AgFeLiNi<sub>3</sub>O<sub>8</sub> in R3m, #160
functional: DFT (PBEsol)
heat of formation: -1.01 eV/atom